| Formula | Symmetry | Theory | Result |
|---|---|---|---|
| C3H5N5O | No. 14 | r2SCAN+rVV10 | electron mass (along b) 0.88 m_e; electron mass (at 15° from c) 1.9 m_e; electron mass (at 15° from the normal to the bc plane) 5.0 m_e |
| Cs2PdIrO6 | P-3m1 | r2SCAN | electron mass (in the ab plane) 11 m_e; electron mass (along c) 21 m_e |
| Ba2GaSiP | No. 11 | r2SCAN+rVV10 | electron mass (along b) 0.29 m_e; electron mass (at 10° from [101]) 0.41 m_e; electron mass (at 4° from [10−1]) 1.6 m_e |
| FrWF6 (francium tungsten fluoride) | No. 15 | r2SCAN+U | electron mass (along b) 35 m_e; electron mass (at 3° from [10−1]) 38 m_e |